formula & space group & case & functional & remark & result \\
\hline
RuAl & Pm-3m & in compression along [111], other stresses relaxed & r2SCAN & past the first instability in r2SCAN & distance between the Ru-Al neighbours that the load stretches most (at 24% compressive strain) 2.698 Å; distance between the Ru-Al neighbours that the load stretches most (at 26% compressive strain) 2.713 Å; distance between the Ru-Al neighbours that the load stretches most (at 28% compressive strain) 2.726 Å; distance between the Ru-Al neighbours that the load stretches most (at 30% compressive strain) 2.741 Å \\
pristine GaN(10$\bar{1}$0) & - & surface Ga atom (bonded to 3 N, and to Cl of the adsorbate; 0.2 Å below the adsorbate-free surface's top heavy atom) beside reacted SiMe3Cl (split into C2H6ClSi (on Ga and N) and CH3 (on Ga)), coverage 1.01 per nm² & HSE06 ΔSCF on r²SCAN+rVV10 geometries & its lab check passed, but had no case like this; its calibration, in a metal, may not carry over; other products may be lower & core-level Ga 2p3/2 binding energy (from the vacuum level of the adsorbate-free surface, calibrated to one measured line) 1122.00 eV \\